DFT results

Task: estimate the HSE06 ΔSCF result for a Si atom (bonded to 3 O at 1.64 to 1.65 Å and 1 Si at 2.63 Å; 1.3 Å from the defect's centre; 3.1 Å into the amorphous SiO2 from the interface) at an O vacancy (charge 0; 3.0 Å into the amorphous SiO2 from the interface) in a stack of SiO2 on (001)-oriented Si0.5Ge0.5 strained to match the silicon lattice (remark: atoms' shifts narrowly missed their lab check; one small model of the interface; the alloy is an ordered stand-in; the frozen core made Si's shifts 12% too large in test molecules; includes this model's interface dipole).
Answer: Si 2p XPS chemical shift relative to the average binding energy inside defect-free Si0.5Ge0.5 3.67 eV

Q: What does RPBE//rev-vdW-DF2 give for the reaction Ta(CH3OH)(CH3O)4(NH2)* → Ta(CH3O)4(NH2)* + CH3OH* on N-terminated ε-TaN(10-11)?
A: The energy barrier for the surface reaction from the adsorbed initial state is 0.35 eV.

Q: What does PBEsol + Boltzmann transport with a constant relaxation time give for Cd2Cu9Ca (P4/mbm, No. 127) (after r2SCAN structural relaxation) (remark: the same calculation in r2SCAN missed its lab check on Hall coefficients for a constant mean free path)?
A: The 295 K ordinary Hall coeff. (low field, B along a, − for electrons, + for holes) is -1.07 ×10⁻¹⁰ m³/C, the low-field ordinary Hall coefficient R_H at 295 K for B ∥ c is -1.81 ×10⁻¹⁰ m³/C and the orientation-averaged normal Hall coefficient at 295 K (low field, negative for n-type conduction) is -1.32 ×10⁻¹⁰ m³/C.

Q: What does r2SCAN give for an In atom (with a share of the trapped electrons; neighbours O at 2.08, 2.13 and 2.18 Å; nearest metal In at 2.95 Å; 4.0 Å from the defect) at an O vacancy holding one H (charge -1; as H on metal; the missing O was bonded to 2 In, 1 Ga and 1 Zn; nearest metals Ga at 1.9 Å, Zn at 2.1 Å, In at 2.2 Å, In at 2.4 Å and In at 3.6 Å) in amorphous In-Ga-Zn oxide (In:Ga:Zn = 3:2:1) (remark: not checked against measurements; a learned potential made the glass; it may ionize in a larger cell; metals trap two of the electrons, and in HSE06 such forms are almost never as stable as charge +1; without the cell's charged background, about 0.2 eV higher per unit of positive charge; with the core hole its sign may differ)?
A: The initial-state In 1s binding energy relative to the average for indium in the defect-free film is 0.18 eV and the In 1s binding energy shift in the initial-state approximation, relative to the same atom without the defect is -0.06 eV.

Task: estimate the HSE06 result for Ge on Zr's site next to Ge on Zr's site in monoclinic ZrO2 (P21/c) (charge +1, spin 1/2, about Ci symmetry, nucleus: Zr with 7 O at 2.04 to 2.29 Å, 4.81 Å from the atom with the most spin, mean of 2 alike).
Answer: ⁹¹Zr quadrupole coupling constant C_Q 33.1 MHz, η 0.40 and Voronoi atomic spin population ρ 0.000 electrons

Task: estimate the PBEsol on HSE06 geometries result for interstitial Mn in zinc-blende SiGe (F-43m) (an ordered alloy, charge +2, spin 5/2, about Td symmetry, nucleus: Ge with 4 Si at 2.40 to 2.47 Å and 1 Mn at 2.83 Å, 2.83 Å from the atom with the most spin, mean of 6 alike) (remark: the isotropic part lacks core polarization).
Answer: isotropic hyperfine coupling A_iso of the ⁷³Ge nucleus -1.66 MHz and b(⁷³Ge) (hyperfine tensor with A∥ = a + 2b) -0.57 MHz

Q: What does r2SCAN give for the complex formed by a nitrogen atom occupying an oxygen lattice site and a sulfur atom occupying an oxygen lattice site (N_O–S_O) in monoclinic Ga2O3 (lowest-energy structure taken separately for each charge) (remark: its two charges lie on unlike sites or axes; not checked against measurements)?
A: The (+/-) defect level above the top of the valence band is 2.04 eV, the d(E_T − E_V)/dp, +1/-1 level is 6 meV/GPa and the pressure dependence of the (+1/-1) level depth below E_C, d(E_C − E_T)/dP is 39 meV/GPa.

Task: estimate the r2SCAN result for Si diffusion along the Σ7 (321)[-111] symmetric tilt grain boundary in bcc Mo (remark: this method missed its lab check).
Answer: Q = E_f + E_m along [-111] (E_f = 0 if no defect must form) 1.20 eV, Q = E_f + E_m along [1-45] (E_f = 0 if no defect must form) 3.99 eV, change in diffusion activation energy from bulk to boundary (direction of lowest activation energy) -3.04 eV and activation enthalpy of s·δ·D_gb relative to volume diffusion, lowest-energy direction -4.05 eV

Q: What does LAK on r2SCAN geometries give for MgZnO2 (Pmc21) with 12.5% of the Zn sites occupied by Sb (2.6×10²¹ cm⁻³) (chemically ordered alloy, neutral supercell dopants, host r2SCAN lattice constants, m site symmetry, SOC neglected) (remark: not checked against measurements; the host is distorted throughout the cell; another form is close in energy, and other methods may prefer it)?
A: The shift of the valence band maximum on doping, referenced to the host atomic cores is -0.111 eV, the unfolded spectral weight of the valence band maximum is 84 %, the fraction of the valence band edge state on antimony is 0.1 % and the spin splitting at the top of the valence band (E_minority − E_majority) is 0.022 eV.

Q: What does HSE06 give for interstitial C in trigonal Te (P3121) (remark: a lower state may be missing; this method missed its lab check)?
A: The lowest stable charge state is -1 e.

Task: estimate the r2SCAN result for an ordered substitutional alloy with Hf occupying 1/8 of the Ti sites in TiN (Fm-3m, No. 225) (neutral Ti7HfN8 cell of symmetry Fm-3m, in tension along [100], other stresses relaxed).
Answer: volume change at 1% tensile strain 0.6 %, volume change at 2.5% tensile strain 1.6 %, volume change at 5% tensile strain 3.3 %, volume change at 7.5% tensile strain 5.1 %, volume change at 10% tensile strain 6.8 % and volume change at 12.5% tensile strain 8.5 %

Q: What does ωB97M-V//r2SCAN+rVV10 give for N2H4 adsorbed on the clean InP(110) surface (not dissociated, surface concentration 0.68E14 cm-2) (remark: the same calculation in r2SCAN+rVV10 missed its lab check)?
A: The E_slab+ads − E_slab − E_ads,free is -1.34 eV.